First-principles data

Mn2CoPdGe2 [P-6m2], on the lattice of Mn2CoNiGe2 by GGA-PBEsol -> ⟨d_NN⟩ 2.359 Å, average distance from the Pd site to its 11 nearest neighbors 2.558 Å
orthorhombic potassium metaniobate, +2% uniaxial strain along [100], other dimensions held by GGA-PBE -> ⟨d_NN⟩ 2.089 Å, minimum first-shell coordination distance d_min of O 1.871 Å, first-shell O bond distance (max.) 2.043 Å
Al2HfO6Pb [P4/mmm, No. 123], on the lattice of BaAl2HfO6 by GGA-PBEsol -> ⟨d_NN⟩ 1.991 Å, average distance from the Pb site to its 12 nearest neighbors 2.770 Å
Hf3N4Ti [R-3m, No. 166], +2.4% biaxial strain in the (10-10) plane, other dimensions held by GGA-PBE -> ⟨d_NN⟩ 2.247 Å, minimum first-shell coordination distance d_min of Hf 2.241 Å, first-shell Hf bond distance (max.) 2.306 Å
Y3InN4 [R-3m], -2.4% uniaxial strain along [0001], other dimensions held by r²SCAN -> ⟨d_NN⟩ 2.392 Å, minimum first-shell coordination distance d_min of Y 2.380 Å, first-shell Y bond distance (max.) 2.427 Å
Ag2Cu3PdSn2 [Pm, No. 6], +1.5% shear strain between [010] and [001] by GGA-PBE -> ⟨d_NN⟩ 2.755 Å, minimum first-shell coordination distance d_min of Pd 2.767 Å, first-shell Pd bond distance (max.) 3.039 Å
AlAsInP [Pmm2, No. 25], on the lattice of InGaPAs by GGA-PBEsol -> ⟨d_NN⟩ 2.449 Å, average distance from the Al site to its 4 nearest neighbors 2.428 Å
Pt2Th [Fd-3m, No. 227], on the lattice of ThIr2 by r²SCAN -> ⟨d_NN⟩ 2.870 Å, average distance from the Pt site to its 6 nearest neighbors 2.713 Å
Al2CoIr [P4/mmm, No. 123], +3.6% uniaxial strain along [001], other dimensions held by GGA-PBEsol -> ⟨d_NN⟩ 2.529 Å, minimum first-shell coordination distance d_min of Co 2.503 Å, first-shell Co bond distance (max.) 2.503 Å
sinoite (disilicon dinitride oxide), -3.6% biaxial strain in the (010) plane, other dimensions held by GGA-PBEsol -> ⟨d_NN⟩ 1.655 Å, minimum first-shell coordination distance d_min of O 1.622 Å, first-shell O bond distance (max.) 1.622 Å
AlBiO3 [R3c, No. 161], on the lattice of BiRuO3 by GGA-PBEsol -> ⟨d_NN⟩ 2.050 Å, average distance from the Al site to its 6 nearest neighbors 1.991 Å
SnSi2O6 [C222], +4.5% biaxial strain in the (001) plane, other dimensions held by GGA-PBEsol -> ⟨d_NN⟩ 1.688 Å, minimum first-shell coordination distance d_min of O 1.652 Å, first-shell O bond distance (max.) 1.663 Å